DFT results

According to PBE0-D3(BJ), the gas-phase reaction WBr5 + NH3 → WBr4(NH2) + HBr (remark: not checked against measurements; spin-orbit coupling is treated only roughly) has a reaction enthalpy ΔH_r at T = 298 K of -5.5 kJ mol⁻¹ and a ΔS_rxn at 298 K and 1 bar of 1 J/(mol K).

According to HSE06 on r2SCAN geometries, an O atom (bonded to 2 In, 1 Ga and 1 Zn; 3.98 Å from the defect) at an O vacancy (charge +2; the missing O was bonded to 1 In and 2 Ga; nearest metals Ga at 2.1 Å, In at 2.2 Å, Ga at 2.4 Å, Zn at 3.0 Å and Ga at 3.0 Å) in InGaZnO4 (amorphous, quench rate = 270 K/ps) (remark: such values missed their lab check; a learned potential made the glass; includes a lasting rearrangement of the glass) has a ¹⁷O C_Q of 3.46 MHz.

At the scalar-relativistic Hartree-Fock level, a neutral He atom interacting with a neutral Co atom in vacuum (collision treated classically, repulsive wall only, lowest state found, as a function of relative translational energy) (remark: not checked against measurements) shows a momentum-transfer cross section at 100 eV of 1.16 Å², a momentum-transfer cross section at 300 eV of 0.553 Å², a momentum-transfer cross section at 1000 eV of 0.222 Å² and a momentum-transfer cross section at 3000 eV of 0.0778 Å².

At the r2SCAN meta-GGA level, the Σ29 (730)[001] symmetric tilt grain boundary in fcc Rh (remark: this method missed its lab check) shows a grain boundary formation energy of 1.622 J/m2 and an interface excess volume per area of 0.36 Å.

At the RPBE//rev-vdW-DF2 level, Hacac adsorbed on Si-terminated PtSi(011) (axes b < a < c) (Hacac: acetylacetone (enol)) (remark: the same calculation in rev-vdW-DF2 missed its lab check on binding energies) shows a ΔG_ads (harmonic approximation, 200 °C, 10 Pa) of 0.70 eV, a ΔG_ads (harmonic approximation, 300 °C, 10 Pa) of 0.99 eV and a ΔG_ads (harmonic approximation, 400 °C, 10 Pa) of 1.28 eV.

According to r2SCAN+rVV10, the reaction N-AlEt2* + N2H4 → N-AlEt(NHNH2)* + C2H6 (co-reactant's ligand exchange; following N-H* + AlEt3 → N-AlEt2* + C2H6; the grafted Al is bonded to one N and one NH2 of the surface) on AlN(10-10), with one NH2 on each top Al and one H on each top N (0.93 nm² cell) has a transition-state interatomic distance of the H–C bond made in the reaction of 1.57 Å, a transition-state interatomic distance of the Al–N bond made in the reaction of 1.96 Å, a d(N–H) at the TS (bond cleaved) of 1.18 Å, a d(Al–C) at the TS (bond cleaved) of 2.34 Å and a lower bound on ν_imag at the transition state of 1065 cm^-1.

At the RPBE ΔSCF on r2SCAN+rVV10 geometries level, a Cl atom (bonded to 3 Ru of the surface) of reacted MoOCl4 (split into Cl3MoO (on O and Ru) and Cl (on Ru)) on Ru(0001)-(2×2) with 0.25 ML of O in hcp sites (adsorbed at a surface density of 0.99 × 10¹⁴ per cm²) (remark: not checked against measurements; other products may be lower) shows a chemical shift of the chlorine 2p3/2 binding energy relative to chlorine bonded to molybdenum in MoOCl4 vapour, corrected by adding the work function of the adsorbate-free surface of -2.15 eV.

According to r2SCAN meta-GGA, a Hf interstitial in m-hafnia (net magnetization 1 μB (q = +1), 0 μB (q = 0), metastable geometry for q = 0) (remark: this method missed its lab check) has a (+/0) CTL above the VBM of 3.91 eV and a (+/0) CTL below the CBM of 0.68 eV.

At the LC-ωPBE-D3(BJ)/SMD//B3LYP-D4 with no outer waters level, the aqueous conversion of [Mg(NH3)(OH)(H2O)4]⁺ (octahedral, singlet) to [Mg(NH3)(OH)(H2O)2]⁺ (tetrahedral, singlet) (reaction balanced with liquid water) (remark: not checked against measurements) shows a standard Gibbs free energy change at 25 °C of 11.5 kJ mol⁻¹.

According to r2SCAN+rVV10, an InSe monolayer on a polar α-In2Se3 monolayer (1×1 InSe on the tetrahedral side of a 1×1 polar layer strained to match, P toward InSe) (remark: not checked against measurements) has a VBM energy at 0.26 of the Γ→M path referenced to the vacuum level above of -5.306 eV, a layer 1 character of the valence-band maximum (bottom layer = 1) of 100 %, a layer 2 character of the valence-band maximum (bottom layer = 1) of 0.00 %, an E_CBM(Γ) − E_vac (top side) of -4.401 eV, a CBM weight on layer 1 from the bottom of 39 % and a CBM weight on layer 2 from the bottom of 61 %.

According to DD-RSH-CAM, Ru substituting for Ga in CuAu-ordered Ga0.5Al0.5As (space group P-4m2) (ordered phase of the alloy) has a nearest-neighbor Ru-As distance (charge state +1) of 2.35 Å, a Δr(Ru) from the lattice site, q = +1 of 0.04 Å, a nearest-neighbor Ru-As distance (charge state 0) of 2.39 Å, a Δr(Ru) from the lattice site, q = 0 of 0.02 Å, a nearest-neighbor Ru-As distance (charge state -1) of 2.40 Å and a Δr(Ru) from the lattice site, q = -1 of 0.02 Å.

At the r2SCAN+rVV10 level, one H2 molecule in amorphous MgSiO3 (at one cell's bottleneck, in a ring of 2 Mg, 3 Si and 5 O atoms, centred 1.98 Å from the nearest atom of the undisturbed glass, closest contact H to O 1.96 Å, at the transition state) (remark: a learned potential made the glass; bonds of the glass change) shows a highest harmonic frequency of the guest (host atoms fixed) of 4300 cm^-1, a 2nd highest harmonic frequency from the guest-only partial Hessian of 880 cm^-1, a 3rd largest harmonic wavenumber of the guest species with the host immobilized of 850 cm^-1, a 4th highest harmonic frequency of the guest (host atoms fixed) of 710 cm^-1 and a 5th highest harmonic frequency of the guest (host atoms fixed) of 480 cm^-1.

At the ωB97M-V/SMD//B3LYP-D4 with 12 explicit outer waters level, the reaction of [Sb(OH)3] with H⁺ and Cl⁻ in water to give [SbCl(OH)2] and H2O (remark: not checked against measurements, and ωB97M-V/SMD's mean absolute error on binding constants is 1.8 log units) shows a logarithm of the equilibrium constant (log_10 K) at 25 °C of -0.2 and a standard Gibbs free energy change for the reaction at 25 °C of 1.0 kJ mol⁻¹.

According to r2SCAN meta-GGA, Na substituting for Ta in B-tantala (remark: this charge state isn't settled) has a nearest-neighbor Na-O distance (charge state +4) of 2.20 Å, a Δr(Na) from the lattice site, q = +4 of 0.95 Å, a nearest-neighbor Na-O distance (charge state 0) of 2.15 Å, a Δr(Na) from the lattice site, q = 0 of 0.18 Å, a nearest-neighbor Na-O distance (charge state -1) of 2.16 Å and a Δr(Na) from the lattice site, q = -1 of 0.26 Å.

At the rev-vdW-DF2 level, an ordered monolayer of the thiol C18H38S (R-SH → RS* + ½ H2, R = octadecyl) on bare Ir(111) surface (molecules packed at 5.24 per nm², 1 to a cell) (remark: not checked against measurements) shows a work function of the unfunctionalized surface of 5.79 eV.

At the HSE06-D3(BJ)//r2SCAN+rVV10 level, the reaction N-H* + B2H6 → N-B2H5* + H2 (first ligand exchange) on β-Si3N4(0001) with 6.0 surface NH2 and 6.0 surface NH species per square nanometre (cell cross-section 1.50 nm² parallel to the surface) (remark: not checked against measurements) shows a pre-reaction adsorption energy, negative when bound of -0.35 eV and a reaction energy for the lowest-energy site found, between separated reactants and separated products of -1.31 eV.

At the HSE06 on r2SCAN geometries level, an O atom (bonded to 3 In and 1 Zn at 1.94 to 2.28 Å) in amorphous In-Ga-Zn oxide (In:Ga:Zn = 4:2:3) (defect-free, quenched sample 2) (remark: such values missed their lab check; a learned potential made the glass) shows a ¹⁷O C_Q of -1.98 MHz.

According to r2SCAN ΔSCF on r2SCAN+rVV10 geometries, an N atom (in C6H20HfN3O3Sn; bonded to 2 C and Hf; one of 2 alike) of the adsorbed product of the step Sn-O-H* + Hf(NMe2)4 → Sn-O-Hf(NMe2)3* + HNMe2 (earlier: SnCl4 binds at O-H and loses Cl as HCl, then H2O replaces the grafted group's Cl with OH, releasing HCl (three times)) on α-cristobalite SiO2(101) surface with 4.9 single silanol groups per nm² (adsorbed at a surface density of 0.61 × 10¹⁴ per cm²) (remark: not checked against measurements; the product may have lower forms) has a core-level shift (CLS) of N 1s referenced to the N atom with 2 C and one Hf as nearest neighbors in an isolated Hf(NMe2)4 molecule of 0.32 eV, a N 1s core-level shift in the initial-state approximation, referenced to N bonded to 2 C and Hf in gas-phase Hf[N(CH3)2]4 of 0.79 eV and a final-state relaxation part of the N 1s chemical shift relative to N bonded to 2 C and one Hf in an isolated Hf(NMe2)4 molecule of -0.47 eV.

According to r2SCAN+rVV10, Zr(NEtMe)4 adsorbed on fluorinated α-Al2O3(0001), with 15.3 bridging F per nm² (molecular adsorbate, areal density 0.73 nm⁻²) has a minimum non-bonding separation of adsorbate H from surface F of 2.51 Å, a largest adsorption-induced change in Zr-N bond length of 0.026 Å and a largest adsorption-induced change in C-H bond length of -0.010 Å.

At the r2SCAN meta-GGA level, an O atom (bonded to 1 In, 1 Ga and 2 Zn; to 1 In, 1 Ga and 1 Zn without the defect; 3.31 Å from the defect) at an O vacancy (charge 0; the missing O was bonded to 2 Ga and 1 Zn; nearest metals Ga at 1.6 Å, Ga at 1.6 Å, Zn at 2.4 Å, Zn at 3.2 Å and Zn at 3.6 Å) in amorphous 1:1:2 indium-gallium-zinc oxide (remark: not checked against measurements; a learned potential made the glass; with the core hole its sign may differ) shows an initial-state O 1s core-level shift (CLS) from the mean O binding energy in the defect-free film of 0.10 eV and an initial-state O 1s core-level binding energy shift relative to the same atom in the defect-free structure of 0.32 eV.

At the scalar-relativistic r2SCAN level, a neutral Ni atom interacting with a neutral Pb atom in vacuum (interaction energy as a fraction of the bare internuclear repulsion, lowest state identified) (remark: not checked against measurements; lacks spin-orbit coupling, which matters here) shows a V(r)/[Z₁Z₂e²/(4πε₀r)] at a separation of 1.6 Å of 0.000523, a V(r)/[Z₁Z₂e²/(4πε₀r)] at a separation of 1.8 Å of 0.000131, a V(r)/[Z₁Z₂e²/(4πε₀r)] at a separation of 2 Å of -5.43e-05 and a V(r)/[Z₁Z₂e²/(4πε₀r)] at a separation of 2.2 Å of -0.000136.

At the a collision-limit estimate on PBE0-D3(BJ) level, the gas-phase reaction Sn(tBu)Cl3 → SnCl3 + tBu (remark: not checked against measurements) shows a log10 of the upper limit to the high-pressure-limit rate constant (s⁻¹) at 200 °C of -6.0, a log10 of the upper limit to the high-pressure-limit rate constant (s⁻¹) at 300 °C of -1.4 and a log10 of the upper limit to the high-pressure-limit rate constant (s⁻¹) at 400 °C of 1.8.

According to rev-vdW-DF2, the band of the C-C stretch of CH3 bonded to C (mixed with the wag of CH2 bonded to C and Si; one mode per cell) at the reacting site after the step Si-H* + Si(nPr)Cl3 → Si-Si(nPr)Cl2* + HCl on H-terminated Si(100)-(2×1) (one H per dimer atom) (cell covering 1.2 square nanometres) (remark: the product may have lower forms) has a d_avg of the bonds involved in the stretching mode of 1.529 Å.

At the r2SCAN meta-GGA level, a Zn atom (bonded to 4 O; 2.92 Å from the defect) at interstitial H (charge -1; as H on metal; nearest metals Ga at 1.6 Å, Zn at 1.8 Å, Zn at 2.8 Å, Ga at 2.9 Å and Ga at 2.9 Å) in gallium zinc oxide (amorphous, 1 Ga per 2 Zn) (remark: such values missed their lab check; a learned potential made the glass; usually not the lowest form at this charge) shows a ⁶⁷Zn NMR quadrupolar coupling parameter C_Q of 15.0 MHz and an electric-field-gradient (EFG) asymmetry η of 0.35.